{"formula": "RuSi", "sg": "No. 221", "case": "vacancy-mediated niobium diffusion, replacing ruthenium, with a ruthenium-site vacancy as its partner", "xc": "PBEsol on r²SCAN geometries", "remark": "not checked against measurements; may not be converged with the cell's size", "impurity–vacancy binding energy (positive if attractive) [eV]": -0.07}
{"formula": "NbN", "sg": "No. 187", "case": "vacancy-mediated gallium diffusion, replacing nitrogen, with a nitrogen-site vacancy as its partner", "xc": "optB86b-vdW on r²SCAN geometries", "remark": "not checked against measurements", "impurity–vacancy binding energy (positive if attractive) [eV]": 0.49}
{"formula": "W2C", "sg": "No. 162", "case": "vacancy-mediated niobium diffusion, replacing tungsten, with a tungsten-site vacancy as its partner", "xc": "r²SCAN", "remark": "not checked against measurements", "impurity–vacancy binding energy (positive if attractive) [eV]": 0.04}
{"formula": "TiSi2", "sg": "Cmcm", "case": "Ag migration by the vacancy mechanism, on Ti's site, paired with a vacancy of Ti, axes a < c < b", "xc": "optB86b-vdW on r²SCAN geometries", "remark": "not checked against measurements", "impurity–vacancy binding energy (positive if attractive) [eV]": 0.31}
{"formula": "ZrSi2", "sg": "Cmcm", "case": "Ti migration by the vacancy mechanism, on Zr's site, paired with a vacancy of Zr, axes c < a < b", "xc": "r²SCAN", "remark": "not checked against measurements", "impurity–vacancy binding energy (positive if attractive) [eV]": 0.15}
{"formula": "ScAl", "sg": "No. 221", "case": "vacancy-mediated cobalt diffusion, replacing aluminum, with an aluminum-site vacancy as its partner", "xc": "RPBE on r²SCAN geometries", "remark": "not checked against measurements", "impurity–vacancy binding energy (positive if attractive) [eV]": 0.04}
{"formula": "NbSi2", "sg": "No. 180", "case": "vacancy-mediated aluminum diffusion, replacing silicon, with a silicon-site vacancy as its partner", "xc": "RPBE on r²SCAN geometries", "remark": "not checked against measurements", "impurity–vacancy binding energy (positive if attractive) [eV]": -0.01}
{"formula": "Ni2Al3", "sg": "No. 164", "case": "vacancy-mediated indium diffusion, replacing aluminum, with an aluminum-site vacancy as its partner", "xc": "r²SCAN", "remark": "not checked against measurements; the host rearranges differently round the pair and the lone vacancy; in the lowest pair an atom of Ni has filled the Al vacancy and left its own site empty", "impurity–vacancy binding energy (positive if attractive) [eV]": 0.42}
{"formula": "Mo3Si", "sg": "No. 223", "case": "vacancy-mediated bismuth diffusion, replacing molybdenum, with a molybdenum-site vacancy as its partner", "xc": "r²SCAN", "remark": "not checked against measurements", "impurity–vacancy binding energy (positive if attractive) [eV]": 2.25}
{"formula": "TaN", "sg": "No. 187", "case": "vacancy-mediated manganese diffusion, replacing nitrogen, with a nitrogen-site vacancy as its partner", "xc": "r²SCAN", "remark": "not checked against measurements", "impurity–vacancy binding energy (positive if attractive) [eV]": 0.93}
{"formula": "MoSi2", "sg": "I4/mmm", "case": "Bi migration by the vacancy mechanism, on Si's site, paired with a vacancy of Si", "xc": "PBEsol on r²SCAN geometries", "remark": "not checked against measurements; may not be converged with the cell's size", "impurity–vacancy binding energy (positive if attractive) [eV]": 1.11}
{"formula": "TiN", "sg": "No. 225", "case": "vacancy-mediated hafnium diffusion, replacing titanium, with a titanium-site vacancy as its partner", "xc": "PBEsol on r²SCAN geometries", "remark": "not checked against measurements", "impurity–vacancy binding energy (positive if attractive) [eV]": 0.15}
{"formula": "PtAl2", "sg": "No. 225", "case": "vacancy-mediated scandium diffusion, replacing aluminum, with an aluminum-site vacancy as its partner", "xc": "optB86b-vdW on r²SCAN geometries", "remark": "not checked against measurements", "impurity–vacancy binding energy (positive if attractive) [eV]": 0.17}
{"formula": "NbB2", "sg": "No. 191", "case": "vacancy-mediated hafnium diffusion, replacing niobium, with a niobium-site vacancy as its partner", "xc": "RPBE on r²SCAN geometries", "remark": "not checked against measurements", "impurity–vacancy binding energy (positive if attractive) [eV]": 0.02}
{"formula": "IrO2", "sg": "No. 136", "case": "vacancy-mediated titanium diffusion, replacing iridium, with an iridium-site vacancy as its partner", "xc": "PBEsol on r²SCAN geometries", "remark": "not checked against measurements", "impurity–vacancy binding energy (positive if attractive) [eV]": 0.30}
{"formula": "Ti2AlC", "sg": "No. 194", "case": "vacancy-mediated lithium diffusion, replacing aluminum, with an aluminum-site vacancy as its partner", "xc": "optB86b-vdW on r²SCAN geometries", "remark": "not checked against measurements; a structure wasn't relaxed in its final electronic state", "impurity–vacancy binding energy (positive if attractive) [eV]": -0.01}
{"formula": "Ta2AlC", "sg": "P63/mmc", "case": "Sn migration by the vacancy mechanism, on Al's site, paired with a vacancy of Al", "xc": "r²SCAN", "remark": "not checked against measurements", "impurity–vacancy binding energy (positive if attractive) [eV]": 0.33}
{"formula": "TiB2", "sg": "No. 191", "case": "vacancy-mediated manganese diffusion, replacing titanium, with a titanium-site vacancy as its partner", "xc": "optB86b-vdW on r²SCAN geometries", "remark": "not checked against measurements; may not be converged with the cell's size", "impurity–vacancy binding energy (positive if attractive) [eV]": 0.30}
{"formula": "HfB2", "sg": "No. 191", "case": "vacancy-mediated iron diffusion, replacing hafnium, with a hafnium-site vacancy as its partner", "xc": "r²SCAN", "remark": "not checked against measurements; may not be converged with the cell's size", "impurity–vacancy binding energy (positive if attractive) [eV]": -0.08}
{"formula": "TiSi", "sg": "Pnma", "case": "Hf migration by the vacancy mechanism, on Ti's site, paired with a vacancy of Ti, axes b < c < a", "xc": "RPBE on r²SCAN geometries", "remark": "not checked against measurements", "impurity–vacancy binding energy (positive if attractive) [eV]": 0.04}
{"formula": "HfC", "sg": "No. 225", "case": "vacancy-mediated palladium diffusion, replacing carbon, with a carbon-site vacancy as its partner", "xc": "r²SCAN", "remark": "not checked against measurements", "impurity–vacancy binding energy (positive if attractive) [eV]": 0.14}
{"formula": "MoN", "sg": "No. 62", "case": "vacancy-mediated sodium diffusion, on the Mo site, paired with a V_Mo, axes b < c < a", "xc": "optB86b-vdW on r²SCAN geometries", "remark": "not checked against measurements; the perfect host can distort, which makes this less sure; a structure wasn't relaxed in its final electronic state", "impurity–vacancy binding energy (positive if attractive) [eV]": 0.11}
{"formula": "Ru2Al3", "sg": "No. 139", "case": "vacancy-mediated antimony diffusion, replacing aluminum, with an aluminum-site vacancy as its partner", "xc": "PBEsol on r²SCAN geometries", "remark": "not checked against measurements", "impurity–vacancy binding energy (positive if attractive) [eV]": 0.66}
{"formula": "NiAl", "sg": "No. 221", "case": "vacancy-mediated rhenium diffusion, replacing aluminum, with an aluminum-site vacancy as its partner", "xc": "optB86b-vdW on r²SCAN geometries", "remark": "not checked against measurements; in the lowest pair an atom of Ni has filled the Al vacancy and left its own site empty", "impurity–vacancy binding energy (positive if attractive) [eV]": 0.32}